Calculated properties

## orthorhombic rubidium potassium gallium antimonide (Rb<sub>2</sub>KGaSb<sub>2</sub>) (Ibam)
hybrid DFT (HSE06) results
calculated band gap E<sub>g</sub>: 1.33 eV

## rhombohedral nickel ruthenium fluoride (NiRuF<sub>6</sub>) (R-3)
r²SCAN+U results
electron DOS mass m<sub>de</sub>: 17 mₑ
N<sub>C</sub> (300 K): 1.7e+21 cm⁻³
energy offset of the next same-spin conduction band: 0.01 eV
hole effective mass: 15 mₑ
hole density-of-states effective mass: 13 mₑ
effective density of states in the valence band at 300 K: 1.2e+21 cm⁻³

## tetragonal LaRh<sub>2</sub>In<sub>2</sub> intermetallic (P4/nmm)
DFT (r2SCAN) results
average QTAIM atomic volume of La: 23.2 Å³
average QTAIM atomic volume of Rh: 23.5 Å³
average QTAIM atomic volume of In: 20.2 Å³

## tetragonal Pt<sub>5</sub>GaSn intermetallic (P4/mmm)
DFT (r2SCAN) results
formation energy from the elements: -0.42 eV/atom